Calculated properties

Calculations on triclinic La3MgTi4O12 (#1) with HSE06 yield a magnitude of the largest Ti magnetic moment within atomic spheres of 0.63 μB. Calculations on orthorhombic AgCuNi2F8 (#65) with HSE06 yield a magnitude of the largest Ni magnetic moment within atomic spheres of 1.74 μB, a magnitude of the largest Cu magnetic moment within atomic spheres of 0.84 μB and a magnitude of the largest Ag magnetic moment within atomic spheres of 0.62 μB. With HSE06, we obtain for rutile vanadium(IV) oxide (#136) a magnitude of the largest V magnetic moment within atomic spheres of 0.83 μB. With HSE06, we obtain for tetragonal Cu2MnO4 (#141) a magnitude of the largest Mn magnetic moment within atomic spheres of 3.86 μB. Calculations on monoclinic Ce2HCl3 (#12) with HSE06 yield a magnitude of the largest Ce magnetic moment within atomic spheres of 1.09 μB. With HSE06, we obtain for triclinic CoRuF6 (#1) a magnitude of the largest Co magnetic moment within atomic spheres of 2.64 μB and a magnitude of the largest Ru magnetic moment within atomic spheres of 1.21 μB. With HSE06, we obtain for Ag4Br5F2 (C2/m) a magnitude of the largest Ag magnetic moment within atomic spheres of 0.29 μB and a magnitude of the largest Br magnetic moment within atomic spheres of 0.21 μB. With HSE06, we obtain for triclinic MgFeAlCr3O8 (#1) a magnitude of the largest Fe magnetic moment within atomic spheres of 3.32 μB and a magnitude of the largest Cr magnetic moment within atomic spheres of 2.47 μB. Calculations on monoclinic CuC32N8Cl16 (#12) with HSE06 yield a magnitude of the largest Cu magnetic moment within atomic spheres of 0.70 μB. Calculations on Ga2CrSbO8 (Cmmm) with HSE06 yield a magnitude of the largest Cr magnetic moment within atomic spheres of 1.08 μB and a magnitude of the largest O magnetic moment within atomic spheres of 0.12 μB. Calculations on Ta3Se4S2 (P3m1) with HSE06 yield a magnitude of the largest Ta magnetic moment within atomic spheres of 0.47 μB. Calculations on Ba3Fe2O8 (C2/m) with HSE06 yield a magnitude of the largest Fe magnetic moment within atomic spheres of 2.30 μB and a magnitude of the largest O magnetic moment within atomic spheres of 0.11 μB.